First-principles data

Crystal & Case & Theory & Remark & Result \\
\hline
bimolecular gas-phase exchange SiH3OCH3 + BH3 → SiH4 + BH2OCH3 & - & r2SCAN-D4//ωB97X-D3(BJ) & not checked against measurements & ΔH_r(T = 298 K) -75.3 kJ mol⁻¹ \\
oxidative addition reaction IrCl3 + CH3CH2I → Ir(C2H5)Cl3I in the gas phase & - & r2SCAN-D4//ωB97X-D3(BJ) & the same calculation in ωB97M-V missed its lab check on transition metals' reaction enthalpies; strong spin-orbit coupling is left out; the path may end in a higher isomer of the product & ΔH_r(T = 298 K) -98.5 kJ mol⁻¹ \\
gas-phase conversion of Sn(CH3O)(CH3)3 to Sn(CH3O)2(CH3)2 via protonolysis by CH3OH with release of CH4 & - & PW6B95-D3(BJ)//ωB97X-D3(BJ) & - & ΔH_r(T = 298 K) -57.5 kJ mol⁻¹ \\
oxidative addition reaction RuCl4 + HCl → RuHCl5 in the gas phase & - & ωB97M-V//ωB97X-D3(BJ) & this method missed its lab check on transition metals' reaction enthalpies; a ground state's spin is unsure; spin-contaminated; a species has a lower, rearranged form & ΔH_r(T = 298 K) 212.1 kJ mol⁻¹; reaction Gibbs energy Δ_rG at 100 °C and 1 bar 257.6 kJ mol⁻¹; reaction Gibbs energy Δ_rG at 200 °C and 1 bar 269.4 kJ mol⁻¹; reaction Gibbs energy Δ_rG at 300 °C and 1 bar 280.8 kJ mol⁻¹; reaction Gibbs energy Δ_rG at 400 °C and 1 bar 292.1 kJ mol⁻¹ \\
gas-phase ligand exchange In(CH3)3 + Al(N(CH3)2)3 → In(N(CH3)2)(CH3)2 + Al(N(CH3)2)2(CH3) & - & PW6B95-D3(BJ)//ωB97X-D3(BJ) & not checked against measurements & ΔH_r(T = 298 K) 36.4 kJ mol⁻¹ \\
protonolysis reaction MoBr4 + CH3CH(CH3)OH → Mo(CH3CH(CH3)O)Br3 + HBr in the gas phase & - & ωB97M-V//ωB97X-D3(BJ) & this method missed its lab check on transition metals' reaction enthalpies & ΔH_r(T = 298 K) 3.7 kJ mol⁻¹; reaction Gibbs energy Δ_rG at 100 °C and 1 bar 8.8 kJ mol⁻¹; reaction Gibbs energy Δ_rG at 200 °C and 1 bar 10.5 kJ mol⁻¹; reaction Gibbs energy Δ_rG at 300 °C and 1 bar 12.2 kJ mol⁻¹; reaction Gibbs energy Δ_rG at 400 °C and 1 bar 13.8 kJ mol⁻¹ \\
gas-phase abstraction W((CH3)3CN)2(N(CH3)2)2 + OH → W((CH3)3CN)2(CH3NCH2)(N(CH3)2) + H2O & - & PW6B95-D3(BJ)//ωB97X-D3(BJ) & the same calculation in ωB97M-V missed its lab check on transition metals' reaction enthalpies & ΔH_r(T = 298 K) -119.1 kJ mol⁻¹ \\
the gas-phase protolysis SnCl2 + (CH3)3CNH2 → Sn((CH3)3CNH)Cl + HCl & - & PBE0-D3(BJ)//ωB97X-D3(BJ) & - & ΔH_r(T = 298 K) 74.2 kJ mol⁻¹ \\
bimolecular gas-phase insertion step GeH2 + Ta(CH3)3Cl2 → Ta(GeH2Cl)(CH3)3Cl & - & PW6B95-D3(BJ)//ωB97X-D3(BJ) & the same calculation in ωB97M-V missed its lab check on transition metals' reaction enthalpies; the bond is only partly broken in the product & ΔH_r(T = 298 K) -116.8 kJ mol⁻¹ \\
gas-phase abstraction Rh(EtCp)(cod) + OH → Rh(cyclo[C(CH2CH2)CHCHCHCH])(cod) + H2O & cod: 1,5-cyclooctadiene & PW6B95-D3(BJ)//ωB97X-D3(BJ) & the same calculation in ωB97M-V missed its lab check on transition metals' reaction enthalpies & ΔH_r(T = 298 K) -65.4 kJ mol⁻¹ \\
the gas-phase abstraction Rh(C2H4)2(acac) + Cl → Rh(CH3C(O)CHC(CH2)O)(C2H4)2 + HCl & acac: acetylacetonate & ωB97M-V//ωB97X-D3(BJ) & this method missed its lab check on transition metals' reaction enthalpies & ΔH_r(T = 298 K) -35.4 kJ mol⁻¹; reaction Gibbs energy Δ_rG at 100 °C and 1 bar -44.6 kJ mol⁻¹; reaction Gibbs energy Δ_rG at 200 °C and 1 bar -47.6 kJ mol⁻¹; reaction Gibbs energy Δ_rG at 300 °C and 1 bar -50.7 kJ mol⁻¹; reaction Gibbs energy Δ_rG at 400 °C and 1 bar -53.8 kJ mol⁻¹ \\
gas-phase Ir(acac)(cod) + CH3CH2I oxidative addition yielding Ir(C2H5)(acac)(cod)I & acac: acetylacetonate, cod: 1,5-cyclooctadiene & PW6B95-D3(BJ)//ωB97X-D3(BJ) & the same calculation in ωB97M-V missed its lab check on transition metals' reaction enthalpies & ΔH_r(T = 298 K) -46.7 kJ mol⁻¹ \\
gas-phase conversion of Al(C2H5)2(CH3O) to Al(C2H5)(CH3O)2 via protonolysis by CH3OH with release of C2H6 & - & PBE0-D3(BJ)//ωB97X-D3(BJ) & - & ΔH_r(T = 298 K) -141.0 kJ mol⁻¹ \\
bimolecular gas-phase exchange GaF3 + In(CH3)3 → Ga(CH3)F2 + In(CH3)2F & - & ωB97M-V//ωB97X-D3(BJ) & not checked against measurements & ΔH_r(T = 298 K) -62.7 kJ mol⁻¹; reaction Gibbs energy Δ_rG at 100 °C and 1 bar -65.3 kJ mol⁻¹; reaction Gibbs energy Δ_rG at 200 °C and 1 bar -66.0 kJ mol⁻¹; reaction Gibbs energy Δ_rG at 300 °C and 1 bar -66.6 kJ mol⁻¹; reaction Gibbs energy Δ_rG at 400 °C and 1 bar -67.2 kJ mol⁻¹ \\
formation of Al(CH2)(CH3)2 and NH3 from Al(CH3)3 and NH2 via gas-phase abstraction & - & PBE0-D3(BJ)//ωB97X-D3(BJ) & - & ΔH_r(T = 298 K) -35.7 kJ mol⁻¹ \\
bimolecular gas-phase exchange AlHCl2 + BH3 → AlH2Cl + BH2Cl & - & r2SCAN-D4//ωB97X-D3(BJ) & not checked against measurements & ΔH_r(T = 298 K) 58.1 kJ mol⁻¹ \\
gas-phase reaction of Ta(N(CH3)2)5 with CH3 to form Ta(CH3NCH2)(N(CH3)2)4 and CH4 & - & r2SCAN-D4//ωB97X-D3(BJ) & the same calculation in ωB97M-V missed its lab check on transition metals' reaction enthalpies & ΔH_r(T = 298 K) -75.4 kJ mol⁻¹ \\
oxidative addition reaction NiCl2 + GeH4 → NiH(GeH3)Cl2 in the gas phase & - & PBE0-D3(BJ)//ωB97X-D3(BJ) & the same calculation in ωB97M-V missed its lab check on transition metals' reaction enthalpies; spin-contaminated; a species has a lower, rearranged form & ΔH_r(T = 298 K) 137.1 kJ mol⁻¹ \\
formation of Rh(PF3)4 and H2O from RhH(PF3)4 and OH via gas-phase abstraction & - & r2SCAN-D4//ωB97X-D3(BJ) & the same calculation in ωB97M-V missed its lab check on transition metals' reaction enthalpies & ΔH_r(T = 298 K) -164.1 kJ mol⁻¹ \\
gas-phase protonolysis Sc(N(CH3)2)3 + N2H4 → Sc(N(CH3)2)2(NH2NH) + HN(CH3)2 & - & PBE0-D3(BJ)//ωB97X-D3(BJ) & the same calculation in ωB97M-V missed its lab check on transition metals' reaction enthalpies & ΔH_r(T = 298 K) -48.2 kJ mol⁻¹ \\
gas-phase ligand exchange SiF4 + Al(N(CH3)2)3 → SiF3N(CH3)2 + Al(N(CH3)2)2F & - & PW6B95-D3(BJ)//ωB97X-D3(BJ) & not checked against measurements & ΔH_r(T = 298 K) -39.6 kJ mol⁻¹ \\
protolysis MoO2Br2 + CH3C(O)OH → MoO2(CH3C(O)O)Br + HBr (gas phase) & - & CCSD(T)//ωB97X-D3(BJ) & the same calculation in ωB97M-V missed its lab check on transition metals' reaction enthalpies & ΔH_r(T = 298 K) 9.3 kJ mol⁻¹ \\
oxidative addition reaction Rh(CH2CHCH2)(CO)2 + SiH2Cl2 → Rh(CH2CHCH2)(SiH2Cl)Cl(CO)2 in the gas phase & - & PW6B95-D3(BJ)//ωB97X-D3(BJ) & the same calculation in ωB97M-V missed its lab check on transition metals' reaction enthalpies; the path may end in a higher isomer of the product & ΔH_r(T = 298 K) 18.8 kJ mol⁻¹ \\
gas-phase conversion of NbCl5 to Nb(PH2)Cl4 via protonolysis by PH3 with release of HCl & - & ωB97M-V//ωB97X-D3(BJ) & this method missed its lab check on transition metals' reaction enthalpies & ΔH_r(T = 298 K) 63.2 kJ mol⁻¹; reaction Gibbs energy Δ_rG at 100 °C and 1 bar 61.4 kJ mol⁻¹; reaction Gibbs energy Δ_rG at 200 °C and 1 bar 60.5 kJ mol⁻¹; reaction Gibbs energy Δ_rG at 300 °C and 1 bar 59.4 kJ mol⁻¹; reaction Gibbs energy Δ_rG at 400 °C and 1 bar 58.1 kJ mol⁻¹ \\
the gas-phase protolysis WBr5 + CH3OH → W(CH3O)Br4 + HBr & - & PW6B95-D3(BJ)//ωB97X-D3(BJ) & the same calculation in ωB97M-V missed its lab check on transition metals' reaction enthalpies; strong spin-orbit coupling is left out & ΔH_r(T = 298 K) -36.0 kJ mol⁻¹ \\
gas-phase conversion of SnCl2 to Sn(OOH)Cl via protonolysis by H2O2 with release of HCl & - & ωB97M-V//ωB97X-D3(BJ) & - & ΔH_r(T = 298 K) 47.2 kJ mol⁻¹; reaction Gibbs energy Δ_rG at 100 °C and 1 bar 53.8 kJ mol⁻¹; reaction Gibbs energy Δ_rG at 200 °C and 1 bar 55.3 kJ mol⁻¹; reaction Gibbs energy Δ_rG at 300 °C and 1 bar 56.7 kJ mol⁻¹; reaction Gibbs energy Δ_rG at 400 °C and 1 bar 57.9 kJ mol⁻¹ \\
protonolysis reaction SnCl4 + (CH3)3CNH2 → Sn((CH3)3CNH)Cl3 + HCl in the gas phase & - & CCSD(T)//ωB97X-D3(BJ) & - & ΔH_r(T = 298 K) 46.8 kJ mol⁻¹ \\
the gas-phase ligand exchange Ru(CH3)Cl3 + Al(CH3)3 → Ru(CH3)2Cl2 + Al(CH3)2Cl & - & CCSD(T)//ωB97X-D3(BJ) & not checked against measurements; a ground state's spin is unsure & ΔH_r(T = 298 K) -136.2 kJ mol⁻¹ \\
the gas-phase ligand exchange TiHCpCl2 + AlH3 → TiH2CpCl + AlH2Cl & - & ωB97M-V//ωB97X-D3(BJ) & not checked against measurements & ΔH_r(T = 298 K) 22.9 kJ mol⁻¹; reaction Gibbs energy Δ_rG at 100 °C and 1 bar 15.1 kJ mol⁻¹; reaction Gibbs energy Δ_rG at 200 °C and 1 bar 12.9 kJ mol⁻¹; reaction Gibbs energy Δ_rG at 300 °C and 1 bar 10.6 kJ mol⁻¹; reaction Gibbs energy Δ_rG at 400 °C and 1 bar 8.3 kJ mol⁻¹ \\
the gas-phase protolysis BBr2F + HF → BBrF2 + HBr & - & r2SCAN-D4//ωB97X-D3(BJ) & - & ΔH_r(T = 298 K) -78.1 kJ mol⁻¹ \\
the gas-phase insertion NiCl2 + SiF2 → Ni(SiClF2)Cl & - & PBE0-D3(BJ)//ωB97X-D3(BJ) & the same calculation in ωB97M-V missed its lab check on transition metals' reaction enthalpies; the bond is only partly broken in the product & ΔH_r(T = 298 K) -124.2 kJ mol⁻¹ \\
gas-phase abstraction reaction between Cu(acac)2 and NH2 producing Cu(CH3C(O)CHC(CH2)O)(acac) plus NH3 & acac: acetylacetonate & r2SCAN-D4//ωB97X-D3(BJ) & the same calculation in ωB97M-V missed its lab check on transition metals' reaction enthalpies & ΔH_r(T = 298 K) -57.7 kJ mol⁻¹ \\